Simulation summary

Within HSE06+D3(BJ), triclinic CH2N4 (space group P1) (P = 4 GPa) is found to have a minimum optical phonon frequency ω_min at the Γ point (imaginary modes negative) of 148.7 cm-1.

Within r2SCAN, tetragonal SrRhSn (space group P4/nmm) is found to have a lattice parameter a of 4.546 Å, a unit-cell parameter c of 7.502 Å, a mass density of 6.623 g/cm3, a mean nearest-neighbour distance of 2.878 Å, a shortest Sr–X distance (X in the first shell) of 3.274 Å and a longest Sr bond length in the first coordination shell of 3.348 Å.

In4NP3 (space group Amm2) was studied in r2SCAN, where its minimum optical phonon frequency ω_min at the Γ point (imaginary modes negative) equals 51.21 cm-1.

Within AFQMC, tetragonal SrAl2Te4 (space group I422) is found to have an E_coh per atom of 3.628 eV atom⁻¹.

Within PBEsol, rhombohedral Na2SrPbI6 (space group R3) (remark: doubtful) is found to have an average electron effective mass of 1.19 mₑ.

Within PBEsol, cubic MgLaScIn (space group F-43m) is found to have an elastic constant C44 of 52.81 GPa, an orientationally averaged unscreened plasma frequency of 2.405 eV, an orientationally averaged ρλ figure of merit of 23.04 10⁻¹⁶ Ω m² and a Poisson's ratio (Hill) of 0.281.

rhombohedral RuCuAl4 (space group R-3m) was studied in r2SCAN (remark: doubtful: the smearing may have much effect on the result), where its phonon-limited basal-plane resistivity at 300 K equals 14.78 μΩ cm, its phonon resistivity ρ_ph parallel to c at T = 300 K equals 39.89 μΩ cm, its electron-phonon interaction constant lambda equals 0.531 and its electron mean free path (EMFP) at 300 K equals 7.415 nm.

cubic Ca6ZrSe8 (space group Fm-3m) was studied in LDA, where its hole conductivity effective mass (directional harmonic mean) equals 0.457 mₑ.

Within r2SCAN, Ba2SrTeS2 (space group Cm) is found to have a formation energy of -2.3 eV atom⁻¹.

Within HSE06, triclinic Na2TlBiI4Br2 (space group P1) is found to have a theoretical E_g of 3.1 eV.

Al3P2As (space group Imm2) (+1.5% biaxial strain in the (100) plane) was studied in GFN1-xTB (tight binding), where its V/N equals 22 Å3/atom.

Within r2SCAN, monoclinic K2CdThTeS3 (space group Pm) is found to have a hole conductivity effective mass (directional harmonic mean) of 0.580 mₑ, a maximum zone-centre phonon frequency ω_max of the modelled cell of 277.8 cm-1 and an energy of mixing ΔE_mix (reference states: K2CdThTe4 and K2CdThS4, both in space group P2/m) of -9.203 meV per atom.

monoclinic RbO2F2 (space group C2/m) was studied in PBEsol, where its mean density of states in a window of roughly ±0.2 eV centred on E_F equals 0.858 states/eV per atom.

La2FeZnO6 (space group R-3) was studied in PBEsol, where its lattice parameter a equals 5.504 Å, its unit-cell parameter c equals 13.06 Å, its mass density equals 7.200 g/cm3, its mean nearest-neighbour distance equals 1.997 Å, its shortest La–X distance (X in the first shell) equals 2.406 Å and its longest La bond length in the first coordination shell equals 2.753 Å.

orthorhombic Nb2PtAl3 (space group Cmmm) ((001) in-plane biaxial strain of +2%) was studied in PBEsol, where its minimum optical phonon frequency ω_min at the Γ point (imaginary modes negative) equals 62.74 cm-1.

Within PBEsol, rhombohedral Mg2Cu3Bi (space group R-3m) is found to have an elastic constant C33 of 59.74 GPa, an elastic constant C44 of 25.37 GPa, a Poisson's ratio (Hill) of 0.322, a longitudinal acoustic velocity (polycrystalline average) of 3.807 km s⁻¹, an isotropic aggregate V_S of 1.950 km s⁻¹ and a θ_D from elastic constants of 249.5 K.